Simulation summary

Formula, Space group, Theory, Remark, Formation energy [eV per atom]
GaIY, P3̄m1, DFT (LDA), doubtful: it includes the strain energy of another functional's geometry, -1.29
BaS₄Ti, C2/c, AM05, doubtful: it includes the strain energy of another functional's geometry, -1.27
Ca₃Ge₄Mg₂, C2/m, DFT-r2SCAN, -, -0.57
Cu₈W, I4/mmm, DFT-r2SCAN, -, 0.21